{"formula": "In1 Mg5 Pt6", "sg": "No. 123", "xc": "GGA-PBEsol", "rigidity modulus [GPa]": 64, "elastic modulus (E) [GPa]": 167}
{"formula": "Hg(HF)2(OH)F", "sg": "P21/m", "xc": "r²SCAN+rVV10", "rigidity modulus [GPa]": 13, "elastic modulus (E) [GPa]": 36}
{"formula": "Ac1 As1 Cd1 Se1", "sg": "No. 59", "xc": "r²SCAN+rVV10", "rigidity modulus [GPa]": 29, "elastic modulus (E) [GPa]": 75}
{"formula": "O3 Pb2", "sg": "No. 14", "xc": "r²SCAN", "rigidity modulus [GPa]": 37, "elastic modulus (E) [GPa]": 96}
{"formula": "ordered InSb0.75P0.25", "sg": "No. 25", "xc": "r²SCAN+rVV10", "rigidity modulus [GPa]": 24, "elastic modulus (E) [GPa]": 63}
{"formula": "Nb10Ge7", "sg": "P-31m", "xc": "r²SCAN", "rigidity modulus [GPa]": 97, "elastic modulus (E) [GPa]": 247}
{"formula": "Al1 Li3 S4 V1", "sg": "No. 11", "xc": "r²SCAN+rVV10", "rigidity modulus [GPa]": 25, "elastic modulus (E) [GPa]": 66}
{"formula": "Lu3 O7 Ta1", "sg": "No. 14", "xc": "r²SCAN", "rigidity modulus [GPa]": 88, "elastic modulus (E) [GPa]": 225}